{"compound": "Mo1 Si2", "space_group": "I4/mmm", "system": "Mo vacancy (VMo)", "method": "r²SCAN", "remark": "this method missed its lab check on diffusion in compounds; a lower path may exist; uses lower magnetic states in which it wasn't relaxed", "Em in the basal plane [eV]": 5.86, "migration barrier along c [eV]": 7.55}
{"compound": "rutile SnO₂", "system": "Zr–vacancy pair moving on the Sn sublattice, path: the lowest for long-range travel, charge -4", "method": "HSE", "remark": "not checked against measurements", "migration barrier [eV]": 3.53, "migration volume ΔVm = ∂Em/∂P [Å3]": -1.2, "dE_m/dε for in-plane biaxial strain, (001) plane (ε > 0 in tension) [meV/%]": -16, "smallest signed change in migration barrier per unit tensile strain over all orientations, uniaxial stress along [100] [meV/%]": -89, "highest change in migration barrier per unit tensile strain over all orientations, uniaxial stress along [100] [meV/%]": 82}
{"compound": "Au", "space_group": "Fm-3m", "system": "Au migration by the vacancy mechanism, self-diffusion", "method": "PBEsol on r2SCAN geometries", "remark": "not checked against measurements", "barrier to long-range 3D migration [eV]": 0.69}
{"compound": "diffusion of the pair of substitutional Mn and a vacancy on Ru sites along the Σ3 (112)[1-10] symmetric tilt grain boundary in CsCl-type RuAl", "method": "r²SCAN", "remark": "not checked against measurements; a path might leave an antisite behind", "ΔEm ([11-1]) [eV]": 3.12, "lowest activation energy for migration along the boundary minus that in the bulk [eV]": 0.09, "migration barrier in the easiest direction minus the bulk's, plus the segregation energy [eV]": -0.32}
{"compound": "Hf1 Si2", "space_group": "Cmcm", "system": "Hf_Si–V_Si defect complex", "method": "GGA-PBEsol", "remark": "the same calculation in r2SCAN missed its lab check on diffusion in compounds; the path runs obliquely to this direction", "energy barrier for migration in the a direction, Em [eV]": 1.61, "Qa (E_f + Em), stoichiometric crystal at 300 °C [eV]": 5.46, "migration barrier along the a axis relative to the lowest metastable state on the path [eV]": 1.22}
{"compound": "Al1 C1 Ta2", "space_group": "P6₃/mmc", "system": "Mn diffusion by exchange with a vacancy, substitutional on the Al site, paired with V_Al", "method": "r²SCAN", "remark": "not checked against measurements; activation energies built on it missed their lab check", "barrier to migration parallel to the (001) plane [eV]": 0.90, "E_saddle,max (solute hops) − E_min (solute–vacancy pair) [eV]": 0.90}
{"compound": "Pd2 Si1", "space_group": "P-62m", "system": "Naᵢ migration", "method": "RPBE on r2SCAN geometries", "remark": "not checked against measurements", "migration barrier Em (∥ [001]) [eV]": 2.35, "transition-state solution energy of Na, highest saddle, vs. elemental bulk Na [eV]": 3.45}
{"compound": "diffusion of the Si vacancy along the coincidence interface of B20 CoSi(001) with O-terminated α-quartz SiO2(0001)", "system": "8:7 heterointerface supercell, azimuthal angle 0°, misfit strain of 2.9% and 1.8% accommodated in SiO₂", "method": "GGA-PBEsol", "remark": "the same calculation in r2SCAN missed its lab check; an idealized interface; the host has moments that may be an artifact; not relaxed in its magnetic state; the interface was relaxed in a higher electronic state", "ΔEm ([100]) [eV]": 1.65, "ΔEm ([010]) [eV]": 2.17, "lowest activation energy for migration along the boundary minus that in the bulk [eV]": 0.62, "migration barrier in the easiest direction minus the bulk's, plus the segregation energy [eV]": -0.87}
{"compound": "cubic Y2O3", "space_group": "Ia-3", "system": "Ti migration by the interstitial mechanism, path: the lowest for long-range travel, charge +2", "method": "HSE", "remark": "not checked against measurements", "migration barrier [eV]": 2.16, "migration volume ΔVm = ∂Em/∂P [Å3]": 3.9}
{"compound": "Si2 Zr1", "space_group": "Cmcm", "system": "vanadium diffusion by exchange with a vacancy, on Zr's site, paired with a Zr vacancy, axes c < a < b", "method": "RPBE on r2SCAN geometries", "remark": "not checked against measurements; an upper bound; activation energies built on it missed their lab check", "migration barrier Em (∥ [100]) [eV]": 4.33, "upper bound on the migration barrier within the (010) plane [eV]": 4.44, "upper limit on the migration energy for diffusion in all three dimensions [eV]": 5.43, "E_saddle,max (solute hops) − E_min (solute–vacancy pair) [eV]": 3.64}
{"compound": "diffusion of the pair of substitutional W and a vacancy on Al sites along the Σ5 (310)[001] symmetric tilt grain boundary in CsCl-type RhAl", "method": "GGA-PBEsol", "remark": "not checked against measurements", "ΔEm ([1-30]) [eV]": 4.51}
{"compound": "N2 Ta1 Ti1", "space_group": "I4₁/amd", "system": "Si diffusion by exchange with a vacancy, atomically ordered alloy, impurity substituting for nitrogen and paired with a vacant nitrogen site", "method": "optB86b-vdW on r2SCAN geometries", "remark": "not checked against measurements; activation energies built on it missed their lab check", "barrier to migration parallel to the (001) plane [eV]": 2.66, "upper limit on the migration energy for diffusion in all three dimensions [eV]": 2.74, "E_saddle,max (solute hops) − E_min (solute–vacancy pair) [eV]": 2.66}